DFT results

* orthorhombic Bi1 Cs1 O2 (Pma2): DD-r²SCANH with spin-orbit coupling calculated band gap 3.60 eV
* cubic Ac1 B6 (Pm-3m): DFT (PBEsol) calculated band gap 0.00 eV
* cubic Na2 Pd1 Pt1 (Fm-3m): DFT-LDA calculated band gap 0.00 eV
* orthorhombic Ge1 Ni1 Se1 (Pca21): r²SCAN+rVV10 calculated band gap 0.00 eV
* monoclinic La1 O9 V3 (P21/m): hybrid DFT (HSE06) calculated band gap 4.20 eV
* orthorhombic O1 Sn1 (Pca21): hybrid DFT (HSE06) calculated band gap 2.34 eV; vs experiment: O1 Sn1 (P4/nmm): band gap = 0.7 eV (indirect, optical absorption)
* monoclinic Cs1 S2 Se1 Tl1 (Cc): DD-RSH-CAM with spin-orbit coupling calculated band gap 2.58 eV
* cubic Al1 N1 (F-43m): hybrid DFT (HSE06) calculated band gap 4.56 eV; vs experiment: band gap = 5.34 eV (zincblende)
* tetragonal Al1 Hf2 Ni2 Sb1 (P-4m2): DFT (r2SCAN) calculated band gap 0.00 eV
* rhombohedral Th3 Y1 (R-3m): DFT (PBEsol) calculated band gap 0.00 eV
* tetragonal Li4 N2 Sr1 (I41/amd): hybrid DFT (HSE06) calculated band gap 1.86 eV
* cubic F6 Rb2 Sn1 (Fm-3m): DFT (r2SCAN) calculated band gap 6.64 eV
* monoclinic Ca1 F7 H1 Si1 (Cm): hybrid DFT (HSE06) calculated band gap 9.73 eV
* rhombohedral BiAlO3 (R3c): hybrid DFT (HSE06) calculated band gap 4.22 eV
* hexagonal Ca1 O1 Se1 Zn1 (P63mc): hybrid DFT (HSE06) calculated band gap 3.24 eV
* tetragonal RbCrF3 perovskite (I4/mcm): hybrid DFT (HSE06) calculated band gap 3.92 eV
* trigonal Na2 P2 Th1 (P-3m1): hybrid DFT (HSE06) calculated band gap 1.98 eV
* tetragonal Bi1 Cl2 La1 O2 (P4mm): DD-r²SCANH with spin-orbit coupling calculated band gap 3.85 eV
* SrCa2I6 (P-31m): DD-r²SCANH with spin-orbit coupling calculated band gap 5.70 eV
* cubic Te2 Zr1 (Fd-3m): DFT (r2SCAN) calculated band gap 0.00 eV
* tetragonal As1 Rb1 Zn1 (P4/nmm): r²SCAN+rVV10 calculated band gap 0.17 eV
* orthorhombic As1 B1 Cd2 F4 (P212121): hybrid DFT (HSE06) calculated band gap 2.74 eV
* zinc-blende CuCl (F-43m): DD-r²SCANH with spin-orbit coupling calculated band gap 3.07 eV; vs experiment: band gap = 3.4 eV (sphalerite, 4.2 K, direct)
* AgPO3 (P212121): hybrid DFT (HSE06) calculated band gap 3.86 eV